Computed values

r²SCAN predicts that TiTaO4 (Cmc21) has a volume of 12.4 Å³ per atom.
rVV10 predicts that VMnFeGa (F-43m) (+2.4% uniaxial strain along [111]) has a density of states within about 0.2 eV of the Fermi level of 0.710 states/eV per atom, a mean Fermi velocity of 1.831 10⁵ m/s, a spin polarisation near the Fermi level of -85.39 %, a largest spin moment on one atom of 0.876 μB, a magnetocrystalline anisotropy (positive for an easy axis) of 0.005 meV/atom and a magnetocrystalline anisotropy per volume (positive for an easy axis) of 0.059 MJ/m³.
rev-vdW-DF2 predicts that ZrSn2S2Te2Se2 (C2/m) has a volume of 27.7 Å³ per atom.
GGA-PBEsol gives Ba2TlPCl2 (P-6m2) (-2.25% uniaxial strain along [1-100]) (remark: without LO-TO splitting) a highest zone-center phonon of 251 cm⁻¹.
MS0 predicts that LaRh2P (Cmmm) has a formation energy of -1.01 eV per atom.
DFT-LDA gives YRuIn5 (P4/mmm) a density of states within about 0.2 eV of the Fermi level of 0.405 states/eV per atom.
PET-OMat-S (machine-learned potential) gives Pt2Mg3 (P-3m1) a formation energy of -0.71 eV per atom.
GW (G0W0@HSE06) predicts that NaLi2LaBi2 (P-3m1) has a theoretical smallest direct gap of 1.380 eV.
GGA-PBEsol predicts that Nb2AlN (P63/mmc) has a volume of 13.7 Å³ per atom.
HSEsol gives ordered CoGa0.75Al0.25 (R-3m) (at 6 GPa) a volume of 10.8 Å³ per atom.
HSE gives Nb3MoRu2 (P4/mmm) (-2% biaxial strain in the (001) plane) a theoretical band gap of 0.00 eV.
HSE gives Cu3AgGa2Al2Te8 (C2) (+0.8% biaxial strain in the (001) plane) a lattice constant a of 8.647 Å, a lattice constant b of 12.53 Å, a lattice constant c of 8.504 Å, a density of 5.454 g/cm³, a mean distance to the nearest neighbour of 2.627 Å and a shortest distance from Te to its first shell of neighbours of 2.593 Å.
r²SCAN predicts that LaTiNO2 (Pmma) has a lattice constant a of 5.621 Å, a lattice constant b of 3.855 Å, a lattice constant c of 5.682 Å, a density of 6.279 g/cm³ and a mean distance to the nearest neighbour of 2.082 Å.
r²SCAN predicts that W2Mo2CrN5 (P3m1) (+0.75% uniaxial strain along [0001]) has a density of states within about 0.2 eV of the Fermi level of 0.655 states/eV per atom, an energy relative to the unstrained cell of 1.160 meV/atom and a uniaxial stress, positive in tension of 5.035 GPa.
HSE predicts that Ag3Rh3Ir6Al4 (Cm) (at 4 GPa) has a density of states within about 0.4 eV of the Fermi level of 0.571 states/eV per atom.
r2SCAN+D3(BJ) predicts that BiInOS2 (P4/nmm) has an electron effective mass of 0.36 electron masses.